Simulation summary

crystal  system  method  result
single gas-phase pair of neutral H and Rb atoms  lowest state found, a positive value means Rb is the positive end of the dipole  scalar-relativistic r2SCAN  dipole moment at R = 0.05 Å 0.50 D; dipole moment at R = 0.07 Å 0.50 D; dipole moment at R = 0.1 Å 0.50 D; dipole moment at R = 0.125 Å 0.64 D; dipole moment at R = 0.15 Å 0.83 D; dipole moment at R = 0.2 Å 1.01 D
an isolated pair of neutral Mg and Pd atoms  lowest electronic state found, positive if the Pd end is positive  scalar-relativistic r2SCAN  dipole moment at R = 0.5 Å 1.27 D; dipole moment at R = 0.6 Å 1.90 D; dipole moment at R = 0.7 Å 0.44 D; dipole moment at R = 0.8 Å 0.66 D; dipole moment at R = 0.9 Å 2.14 D; dipole moment at R = 1 Å 3.86 D
gaseous Ti(SiCl3)Cl3  -  ωB97X-D3(BJ)  molecular dipole moment 1.36 D
gaseous GeCl3NHNH2  -  ωB97X-D3(BJ)  molecular dipole moment 1.15 D
single gas-phase pair of neutral Co and In atoms  lowest state found, a positive value means In is the positive end of the dipole  scalar-relativistic r2SCAN  dipole moment at R = 1.3 Å -1.17 D; dipole moment at R = 1.4 Å -0.79 D; dipole moment at R = 1.5 Å 0.39 D; dipole moment at R = 1.6 Å 0.36 D; dipole moment at R = 1.8 Å 0.18 D; dipole moment at R = 2 Å 0.00 D
gaseous InMeF(dmp)  name: (3-dimethylaminopropyl)fluoro(methyl)indium  ωB97M-V without VV10//ωB97X-D3(BJ)  molecular dipole moment 4.91 D
gaseous Mo(HCOO)Cp(CO)2  -  ωB97X-D3(BJ)  molecular dipole moment 3.62 D
gaseous HNMe2  name: dimethylamine  ωB97M-V without VV10//ωB97X-D3(BJ)  molecular dipole moment 1.03 D; rotationally averaged electronic polarisability in the static limit 5.69 Å3
gaseous AgCl(PMe3)  -  PBE0-D3(BJ)  dipole moment μ 10.09 D; energy of the highest-lying occupied molecular orbital -6.78 eV; calculated E$_{gap}$ (HOMO-LUMO) 6.11 eV; E$_{ZPE}$ 303.4 kJ mol⁻¹; standard entropy S° at 298 K 412 J/(mol K); harmonic ν̃ of the most intense IR band 978 cm-1
gaseous Sn(SH)2  name: bis(sulfanyl)tin  ωB97M-V without VV10//ωB97X-D3(BJ)  molecular dipole moment 2.78 D
gaseous TiEtCl2  name: dichloro(ethyl)titanium  ωB97M-V without VV10//ωB97X-D3(BJ)  molecular dipole moment 3.23 D
gaseous AlMe3(py)  name: trimethyl(pyridine)aluminium  ωB97M-V without VV10//ωB97X-D3(BJ)  molecular dipole moment 6.76 D